DFT results

Calculations on the (110) facet of Pd2B (palladium boride) (Pnnm) (13.8 Å thick film) with vdW-DF yield a density of electronic states g(E) within roughly 0.2 eV on either side of the Fermi level of 0.297 states/eV per atom.

With vdW-DF, we obtain for Sr3In4Al2 (C2/m) a density of electronic states g(E) within roughly 0.2 eV on either side of the Fermi level of 0.416 states/eV per atom.